DFT results

ZrFe2Si2 (space group I4/mmm), element: Fe by DFT-r2SCAN → range of the isomer shifts of ⁵⁷Fe's sites 0.00 mm/s, quadrupole splitting of ⁵⁷Fe 0.25 mm/s